Calculated properties

| crystal | space group | system | functional | remark | result |
|---|---|---|---|---|---|
| adlayer of atomic Si on Si-terminated tetragonal WSi2(112) | - | 1.24 nm² cell | rev-vdW-DF2 | the surface itself rearranges | eΦ at an adsorbate coverage of 7.2 per nm² 4.67 eV; mean Bader charge per adsorbate at 7.2 per nm² 0.01 e; eΦ at an adsorbate coverage of 14.5 per nm² 4.77 eV; mean Bader charge per adsorbate at 14.5 per nm² 0.02 e; eΦ at an adsorbate coverage of 16.9 per nm² 4.44 eV; mean Bader charge per adsorbate at 16.9 per nm² 0.00 e |
| pseudomorphic W film on Ag(100) | - | 2 monolayers | r²SCAN+rVV10 | - | Φ 4.71 eV; shortest distance between the first layer and substrate Ag atoms 2.92 Å; Bader charge q per atom, first atomic layer 0.27 e; top-layer spin magnetic moment per atom (Hirshfeld, absolute value) 0.00 μB; εd − EF (top layer) -0.02 eV |
| bare Cu(111) | - | inhibitor layer of trimethylamine (bound by NMe3 → C3H8N* + ½ H2), 1.48 nm² cell, 0.7 molecules per nm² | r²SCAN+rVV10 | this layer may not form | work function Φ 4.20 eV |
| Au | Fm-3m, #225 | freestanding (100) thin film (t = 1.24 nm), 6 atomic layers | RPBE on rescaled r²SCAN geometries | this method missed its lab check on elements' work functions | work function Φ 4.91 eV |
| pseudomorphic Ti film on Ta(110) | - | 3 monolayers | r²SCAN+rVV10 | - | Φ 4.07 eV; shortest distance between the first layer and substrate Ta atoms 2.80 Å; top-layer spin magnetic moment per atom (Hirshfeld, absolute value) 1.27 μB; εd − EF (top layer) 1.30 eV |
| CoSi2 | Fm-3m, #225 | isolated [100] nanowire with a diameter of 1.2 nm, made, 48 atoms per repeat, as Co16Si32 | r²SCAN | this method missed its lab check on elements' work functions; magnetic here, unlike the bulk, perhaps spuriously | work function Φ 4.54 eV |
| SiTi | Pnma, #62 | freestanding (010) thin film (t = 0.73 nm), 4 atomic layers | r²SCAN | this method missed its lab check on elements' work functions | work function Φ 3.96 eV |
| initially bare Mo(110), after adsorbing 3.6 F per nm² | - | 0.84 nm² cell | rev-vdW-DF2//r²SCAN+rVV10 | r2SCAN+rVV10 missed its lab check on level shifts | work function Φ 4.81 eV; shift in work function (ΔΦ) caused by the surface modification 0.03 eV |
| RhSi | Pnma, #62 | isolated [010] nanowire with a diameter of 0.75 nm, made, 10 atoms per repeat, as Rh5Si5 | r²SCAN | this method missed its lab check on elements' work functions; magnetic here, unlike the bulk, perhaps spuriously | work function Φ 4.29 eV |
| an adlayer of atomic O on Ru(0001) | - | 1.02 nm² cell | rev-vdW-DF2 | - | eΦ at an adsorbate coverage of 1.0 per nm² 5.34 eV; mean Bader charge per adsorbate at 1.0 per nm² -0.87 e; eΦ at an adsorbate coverage of 3.9 per nm² 5.46 eV; mean Bader charge per adsorbate at 3.9 per nm² -0.88 e; eΦ at an adsorbate coverage of 5.9 per nm² 5.80 eV; mean Bader charge per adsorbate at 5.9 per nm² -0.83 e |
| bare Ir(111) following chlorine adsorption, 1.3 × 10¹⁴ cm⁻² Cl added | - | 0.76 nm² cell | rev-vdW-DF2//r²SCAN+rVV10 | r2SCAN+rVV10 missed its lab check on level shifts | work function Φ 5.48 eV; shift in work function (ΔΦ) caused by the surface modification -0.28 eV |
| layer of F adatoms on the Si-terminated (10-12) surface of NbSi2 | - | 1.53 nm² cell | rev-vdW-DF2 | the surface itself rearranges | eΦ at an adsorbate coverage of 13.7 per nm² 6.45 eV; mean Bader charge per adsorbate at 13.7 per nm² -0.84 e |
| pseudomorphic Nb on Al(111) | - | 3 monolayers | r²SCAN+rVV10 | - | Φ 4.93 eV; shortest distance between the first layer and substrate Al atoms 2.85 Å; top-layer spin magnetic moment per atom (Hirshfeld, absolute value) 0.00 μB; εd − EF (top layer) 0.86 eV |
| an adlayer of CH3O on Al/Ir-terminated IrAl(110) | - | 1.02 nm² cell | rev-vdW-DF2 | the surface itself rearranges | eΦ at an adsorbate coverage of 6.8 per nm² 3.30 eV; mean Bader charge per adsorbate at 6.8 per nm² -0.81 e; eΦ at an adsorbate coverage of 7.8 per nm² 2.99 eV; mean Bader charge per adsorbate at 7.8 per nm² -0.81 e; eΦ at an adsorbate coverage of 8.8 per nm² 3.35 eV; mean Bader charge per adsorbate at 8.8 per nm² -0.82 e |
| AsNb | I4_1md, #109 | isolated [100] nanowire with a diameter of 0.62 nm, made, 6 atoms per repeat, as Nb3As3 | PBEsol on rescaled r²SCAN geometries | this method missed its lab check on elements' work functions | work function Φ 4.32 eV |
| pseudomorphic Al/TiN(100) with a clean substrate surface | - | 2 monolayers | r²SCAN+rVV10 | - | Φ 3.92 eV; shortest distance between the first layer and substrate N atoms 1.93 Å; Bader charge q per atom, first atomic layer 0.40 e; top-layer spin magnetic moment per atom (Hirshfeld, absolute value) 0.00 μB |